Simulation summary

formula	space group	functional	result
MgCdSe2	No. 122	the study of doping limits (r2SCAN+rVV10, against HSE06's band edges)	E_pin(p-type) − E_VBM 0.18 eV; n-type doping limit below the conduction band minimum -0.44 eV
YInSe3	Pnma	the study of doping limits (r2SCAN+rVV10, against HSE06's band edges)	E_pin(p-type) − E_VBM -0.20 eV; n-type doping limit below the conduction band minimum 0.09 eV; minimum of the electron and hole doping limits -0.20 eV